DFT results

Task: estimate the DFT (r2SCAN) result for a freestanding 0.47-nm-thick (110)-oriented thin film of cubic Nb in Im-3m, no. 229 (2 atomic layers).
Answer: DOS at EF 1.41 states/(eV atom)

Q: What does DFT (r2SCAN) give for the Pd_Si-H_i associate in Si-I (charge 0, C1 symmetry, local vibrational mode: the 2nd highest of 2, mainly a stretch of Si-H) (remark: less sure, as it changed much in a smaller cell)?
A: The ν_harm is 1020 cm-1, the harmonic vibrational frequency of the deuterated defect (H → D) is 741 cm-1 and the wavenumber ν̃ in the harmonic approximation (Si-30 replacing one Si-28 atom 1.71 Å away from the defect's H) is 1018 cm-1.

Q: What does r²SCAN + defect scattering theory give for Cr_Au in cubic Au in Fm-3m, no. 225 (remark: the functionals differ widely)?
A: The dρ_0/dc (c → 0) is 1.93 μΩ cm per at.%.

Q: What does DFT (PBEsol) give for monoclinic (P21/c) ZrO2 with Y on 6.25% of the cation sites and compensating vacancies on 1.56% of the O sites (clamped to the polar phase's (111) plane at +1% biaxial strain, in its own lowest orientation, one quasi-random Zr30Y2O63 cell) (remark: not checked against measurements)?
A: The energy difference from the polar Pca2_1 film, E − E_film(Pca2_1) is 27.7 meV per formula unit.

Task: estimate the PBE0-D3(BJ)//ωB97X-D3(BJ) result for gaseous MoF2Cl⁻ (quintet, anion of: chlorodifluoromolybdenum).
Answer: ΔE_elec(triplet − quintet) 0.49 eV

Task: estimate the DFT (r2SCAN) result for Ni_Ga in beta-Ga2O3 (on the 4i site with 6 O neighbours at a mean 2.00 Å).
Answer: net atomic charge of Ni from Bader analysis, defect charge state +1 1.60 e, net atomic charge of Ni from Bader analysis, defect charge state 0 1.50 e and net atomic charge of Ni from Bader analysis, defect charge state -1 1.32 e

Task: estimate the r²SCAN with HSE06 band edges result for Ti_B in monoclinic Al7BN8 in Cm, no. 8 (an ordered alloy, with the pure elements as reservoirs) (remark: not converged with the cell's size; not checked against measurements).
Answer: formation energy for EF in the middle of the band gap -2.58 eV and most stable charge state with the Fermi level at midgap 1 e

Q: What does PBE0-D3(BJ)//ωB97X-D3(BJ) give for the gas-phase dissociative ionization e⁻ + AlH2(NMe2) → AlH2 + NMe2⁺ + 2 e⁻ (remark: not checked against measurements; a ground state's spin is unsure; the ion is taken intact, though it has a lower isomer)?
A: The thermodynamic threshold (T = 0 K) is 12.53 eV.

Q: What does HSE06 on r²SCAN+rVV10 geometries give for a free-standing (010) film of 6 cation layers cut from non-polar orthorhombic (Pbcn) Hf0.5Zr0.5O2 (indexed on a 4.9 × 5.7 × 5.2 Å cell, Hf and Zr in alternate planes, with 2 H2O taken up on each face per 26 Å² cell) (remark: not checked against measurements; it may have no barrier to the lower form; sensitive to the arrangement of H; only metastable)?
A: The magnitude of the vacuum-level offset between the two faces is 0.58 eV and the ionisation energy change ΔIE from the bare film (bulk band-edge reference, two-face average) is -1.27 eV.

Task: estimate the PBE0-D3(BJ)/SMD//B3LYP-D4 with no outer waters and a literature proton hydration energy result for the reaction [AsO2(HO2)2]⁻ + H2O ⇌ [AsO2(HO2)2(OH)]²⁻ + H⁺ in aqueous solution (ligand, in any protonation state: peroxide) (remark: the same calculation in ωB97M-V/SMD missed its lab check; the method's mean absolute error on like measurements is 4.1 log units).
Answer: ionisation constant pKa at 25 °C 14.1

Task: estimate the harmonic transition-state theory on r²SCAN+rVV10//rev-vdW-DF2 result for the reaction ScCp2* + AlH3Cl* → ScHCp2* + AlH2Cl* on Al/Sc-terminated Al3Sc(111) (remark: the same calculation in rev-vdW-DF2 missed its lab check on barriers; only an estimate, as no saddle converged).
Answer: log₁₀(k1/s⁻¹), forward step, per site with θ = 1 for each adsorbed reactant, T = 200 °C 12.2, log₁₀(k1/s⁻¹), forward step, per site with θ = 1 for each adsorbed reactant, T = 300 °C 12.2, log₁₀(k1/s⁻¹), forward step, per site with θ = 1 for each adsorbed reactant, T = 400 °C 12.2 and base-10 logarithm of the per-site reverse rate constant in s⁻¹ at 300 °C and unit coverages 8.3

Task: estimate the DFT (r2SCAN) result for LiNbO3 in R3c (LiNbO3-type structure, in compression along [2-1-10], other stresses relaxed) (remark: on a coarse k-mesh that may miss the band edges).
Answer: Eg at the highest stress reached with r2SCAN 3.42 eV

Task: estimate the DFT (r2SCAN) result for an isolated [001] nanowire with a diameter of 0.77 nm, made of tetragonal MoSi2 (molybdenum silicide) in I4/mmm, no. 139 (27 atoms per repeat, as Mo9Si18).
Answer: average bond length change upon relaxation from the ideal cut -1.7 % and greatest width of the nanowire between atomic centres 6.2 Å

Q: What does LAK + Boltzmann transport with a constant mean free path give for filled Re3B-type V3PN (r2SCAN structure, axes a < c < b) (remark: not checked against measurements)?
A: The Δρ⊥/ρ0 (orbital, averaged over three axes, Bλ = 100 T·nm) is 1.6 %, the Δρ⊥/ρ0 (orbital, averaged over three axes, Bλ = 1000 T·nm) is 42 %, the three-axis-averaged longitudinal orbital magnetoresistance at Bλ = 100 T·nm is 0.50 % and the three-axis-averaged longitudinal orbital magnetoresistance at Bλ = 1000 T·nm is 12 %.

Task: estimate the HSE06-D3(BJ)//r²SCAN+rVV10 result for the reaction OH* + Hhfac → hfac* + H2O (Hhfac = hexafluoroacetylacetone (enol)) on amorphous SiO2 with 4.1 OH per nm² (1.45 nm² cell) (remark: r2SCAN+rVV10 missed its lab check on barriers; one patch of a glass that a learned potential made; the slab has a lower form).
Answer: reaction barrier from the adsorbed state 1.27 eV and apparent activation energy relative to the separated reactants 0.43 eV

Task: estimate the HSEsol result for Cu_In in bixbyite In2O3 (in its lowest form at each charge) (remark: the supercell may bias an open shell's anisotropy; not checked against measurements).
Answer: minimum eigenvalue of the elastic dipole tensor P(q = -1), electron chemical potential at the VBM (positive for a defect that expands the host) -7.0 eV, middle of the three eigenvalues of the elastic dipole P, charge state q = -1, Fermi level pinned at the VBM, P > 0 for expansion -3.1 eV and most positive principal value of the elastic dipole tensor for charge state -1, Fermi level pinned at the VBM (positive for an expansive defect) -0.8 eV

Q: What does hybrid DFT (HSE06) give for an N vacancy near the interface of Si3N4 on the polar faces of GaN (6.0 Å into the GaN from interface 2, the N face, (000-1), of GaN against Si3N4, at a site bonded to 4 Ga) (remark: one site in one model; this method missed its lab check)?
A: The Fermi level position above the GaN VBM where the stable charge state changes between +3 and +1 is 0.37 eV, the trap level (+3/+1) below EC of GaN is 2.84 eV, the (+3/+1) charge transition level above the VBM of amorphous Si3N4 is 0.13 eV, the (+3/+1) charge transition level below the CBM of amorphous Si3N4 is 4.31 eV, the Fermi level position above the GaN VBM where the stable charge state changes between +1 and 0 is 3.03 eV and the trap level (+1/0) below EC of GaN is 0.18 eV.

Task: estimate the rev-vdW-DF2 result for the reaction HfCpN* → HfN* + (Cp)* on Hf/N-terminated HfN(100) (remark: this method missed its lab check; the program warned about an electronic state; DFT didn't follow the whole path).
Answer: activation barrier relative to the adsorbed reactant 0.86 eV

Q: What does optB88-vdW on rev-vdW-DF2 geometries give for an ordered monolayer of the aminosilane C22H49NSi (O-H* + R-SiMe2(NMe2) → O-SiMe2R* + HNMe2, R = octadecyl) on 4H-SiC(0001), with one OH on each top Si atom (2.04 molecules per nm², 1 per cell) (remark: not checked against measurements; on the hexagonally stacked one of this polytype's two terraces)?
A: The reaction energy per molecule relative to the uncoated surface and gas-phase molecules (negative = favorable) is -2.24 eV.

Task: estimate the ωB97M-V//r²SCAN+rVV10 result for the reaction Ru(CO)3(dmbd·H)* + H2 → RuH(CO)3* + dmbd·H2 on amorphous Ta2O5 with 4.7 OH per nm², carrying the product of O-H* + Ru(dmbd)(CO)3 → O-Ru(CO)3(dmbd·H)* (1.27 nm² cell) (remark: not checked against measurements; one patch of a glass that a learned potential made; the precursor's own reaction is doubtful; the slab has a lower form).
Answer: E(adsorbed products) − E(separated reactants) -0.27 eV, overall reaction energy, separated reactants to separated products 0.75 eV, reaction energy between isolated reactants and isolated products, surface annealed 0.47 eV and byproduct desorption energy, E_des 1.02 eV

Task: estimate the r²SCAN ΔSCF on r²SCAN+rVV10 geometries result for a C atom (bonded to 3 H and C; one of 2 alike) of intact adsorbed 3-hexyne on bare TiN(100) surface (coverage 0.86 per nm²) (remark: its lab check passed, but had no case like this; a bond of the surface opens; the hole is probably overscreened in this small cell).
Answer: BE(C 1s) relative to the Fermi edge with single-line experimental calibration 285.75 eV

Task: estimate the PBE0-D3(BJ)//ωB97X-D3(BJ) result for the gas-phase dissociation ZnEt(NEtMe) → ZnEt + NEtMe (remark: not checked against measurements).
Answer: bond dissociation energy at 0 K 2.79 eV

Q: What does DFT (r2SCAN) give for the N_O-V_O associate in cubic MgO (magnesium oxide) in Fm-3m, no. 225 (charge +1, atom: O with 6 Mg at 2.07 to 2.19 Å, 2.9 Å from the defect)?
A: The QTAIM atomic charge of O in the ground state is -1.67 e and the Bader charge difference Δq of O (defective minus pristine crystal) is 0.00 e.

Q: What does HSE06 on r²SCAN geometries give for an In atom (bonded to 5 O at 2.09 to 2.22 Å) in amorphous InGaZnO4 (defect-free, quenched sample 5) (remark: such values missed their lab check, which had only other elements; a learned potential made the glass)?
A: The indium-115 quadrupolar coupling C_Q is 286 MHz.